r2SCAN gives Ta2SiC (No. 194) a volume of 13.7 Å³/atom.

AM05 gives Cu2Pt3 (P-3m1) a volume of 14.6 Å³/atom.

MACE-MPA-0 (machine-learned potential) gives VSe4 (P4/mcc) an elastic constant C44 of 18.09 GPa, a Poisson's ratio (Hill average) of 0.232, a longitudinal speed of sound in a polycrystal of 3.297 km/s, a transverse speed of sound in a polycrystal of 1.947 km/s and an elastic Debye temperature of 229.9 K.

HSE06 gives CdHgTl2Cl2 (No. 115) an energy of mixing from HgTlCl and CdTlCl in the P4/nmm structure of -3.437 meV/atom.

r2SCAN gives TlZnRhI6 (No. 149) (on the lattice of TlCdRhI6) (remark: without LO-TO splitting) a highest zone-center phonon frequency of 191 cm-1.

HSE12 gives Ni5SiP (No. 123) a theoretical band gap of 0.00 eV.

PBEsol predicts that BaAgZnAs2 (No. 119) has a volume of 22.3 Å³/atom.

ωB97X predicts that B4PAs2Sb (No. 25) (-0.5% biaxial strain in the (100) plane) has a theoretical smallest direct gap of 5.901 eV.

PET-MAD-S 1.6 (machine-learned potential) predicts that Ti2Ru3AgAl2 (No. 119) has a volume of 14.4 Å³/atom.

PBEsol+DMFT gives TiTaGaC (No. 164) (+3% biaxial strain in the (0001) plane) a largest lasting moment of a d shell in the paramagnet of 0.074 μB, a largest instantaneous moment of a d shell of 1.557 μB and a mass enhancement of the quasiparticles of 1.050.

r2SCAN+SOC gives ZrAgGa (No. 38) a volume of 18.3 Å³/atom.

BLYP gives NaMoTl2F6 (No. 225) (+2% biaxial strain in the (111) plane) a net magnetic moment of 0.30 μB/atom.

PET-MAD-S 1.6+D3(BJ) (machine-learned potential) predicts that NaAlP2SeS5 (No. 1) has a shear modulus (Hill average) of 17.47 GPa, a Young's modulus (Hill average) of 43.58 GPa, a highest zone-centre vibration of the computed cell of 541.6 cm⁻¹, an energy of mixing from NaAlP2Se6 and NaAlP2S6 in the C2 structure of 3.312 meV/atom and a Poisson's ratio (Hill average) of 0.248.

LAK gives Hf2SiGe (No. 38) (on the lattice of Ti2SiGe) (remark: doubtful) a mean Fermi velocity of 5.463 10⁵ m/s.

r2SCAN+D3(BJ)+SOC predicts that NaLiRaSnSe4 (No. 82) (+3.6% uniaxial strain along [001]) has a volume of 29.3 Å³/atom.

r2SCAN gives Ti5Ir (No. 65) a volume of 16.2 Å³/atom.

HSE06 gives Ga6NP2As3 (No. 156) a theoretical band gap of 0.00 eV.

PBEsol gives Ba4SrN2S2 (No. 12) a transverse speed of sound in a polycrystal of 1.815 km/s and an elastic Debye temperature of 199.7 K.

rSCAN predicts that NbPt (No. 129) has a formation energy of -0.45 eV/atom.

DD-RSH-CAM predicts that HgBeZn2S2Se2 (No. 3) has a theoretical smallest direct gap of 2.488 eV.

WC gives K2Li2SeTe (P4mm) a theoretical smallest direct gap of 2.406 eV.

r2SCAN gives IrRhPt10 (I4/mmm) (+3% biaxial strain in the (001) plane) a density of states within about 0.4 eV of the Fermi level of 1.442 states/eV per atom, an energy relative to the unstrained cell of 21.69 meV/atom and a mean in-plane stress, positive in tension of 6.704 GPa.

evGW0@r2SCAN predicts that CaAg2GeS4 (No. 23) (+0.75% uniaxial strain along [100]) has a theoretical band gap of 1.49 eV.

LDA gives VRh (No. 221) a net magnetic moment of 0.72 μB/atom.